PBEsol gives MnCoNi2 [Pmmm] (uniaxial [001] strain of +1%, laterally clamped) a net spin moment of 0.00 μ_B/atom.